First-principles data

| crystal | symmetry | system | method | electron affinity χ [eV] |
|---|---|---|---|---|
| ScCuOS | P4/nmm | (101) face, film 16.5 angstroms in thickness | HISS | 2.72 |